DFT results

| compound | symmetry | system | theory | result | observed |
|---|---|---|---|---|---|
| KPdF3 | Pm-3m | - | r2SCAN meta-GGA | lattice parameter along the a axis 4.238 Å; theoretical density 4.418 g/cm3; average nearest-neighbor distance 2.295 Å | KPdF3 (orthorhombic, GdFeO3 type, Pnma): density = 4.4 g/cm³ (calculated from X-ray cell) |
| monoclinic Co2NiCu3Sn2 | Pm | - | DFT (PBEsol) | lattice parameter along the a axis 4.634 Å; b-axis lattice constant 4.223 Å; lattice parameter c 5.315 Å; theoretical density 9.651 g/cm3; average nearest-neighbor distance 2.548 Å; conventional-cell β 90.44 ° | - |
| orthorhombic NaAgSe | Cmme | - | DFT (PBEsol) | lattice parameter along the a axis 6.945 Å; b-axis lattice constant 8.227 Å; lattice parameter c 5.617 Å; theoretical density 4.342 g/cm3; average nearest-neighbor distance 2.600 Å | - |
| monoclinic Sr3MoO6 | P21/c | at 4 GPa | r2SCAN meta-GGA | lattice parameter along the a axis 5.760 Å; b-axis lattice constant 6.022 Å; lattice parameter c 10.07 Å; theoretical density 5.277 g/cm3; average nearest-neighbor distance 2.076 Å; shortest O–X distance (X in the first shell) 1.916 Å | - |